Task: estimate the transition-state theory with Eckart tunneling on ωB97M-V//ωB97X-D3(BJ) result for the gas-phase reaction RuO4 + Si(CH3)(OSiH3)3 → RuO3(OSi(OSiH3)3)(CH3) (second reactant: a molecular model of a methyl; surface modeled: a low-k organosilicate) (remark: not checked against measurements; spin-contaminated).
Answer: log₁₀ of the rate coefficient in cm³ molecule⁻¹ s⁻¹ at 100 °C in the high-pressure limit -48.4, log₁₀ of the rate coefficient in cm³ molecule⁻¹ s⁻¹ at 200 °C in the high-pressure limit -41.3, log₁₀ of the rate coefficient in cm³ molecule⁻¹ s⁻¹ at 300 °C in the high-pressure limit -36.6 and log₁₀ of the rate coefficient in cm³ molecule⁻¹ s⁻¹ at 400 °C in the high-pressure limit -33.3

Q: What does transition-state theory with Eckart tunneling on PBE0-D3(BJ)//ωB97X-D3(BJ) give for the gas-phase abstraction SnCl4 + H → SnCl3 + HCl?
A: The log₁₀ of the rate coefficient in cm³ molecule⁻¹ s⁻¹ at 100 °C in the high-pressure limit is -11.8, the log₁₀ of the rate coefficient in cm³ molecule⁻¹ s⁻¹ at 200 °C in the high-pressure limit is -11.4, the log₁₀ of the rate coefficient in cm³ molecule⁻¹ s⁻¹ at 300 °C in the high-pressure limit is -11.2 and the log₁₀ of the rate coefficient in cm³ molecule⁻¹ s⁻¹ at 400 °C in the high-pressure limit is -10.9.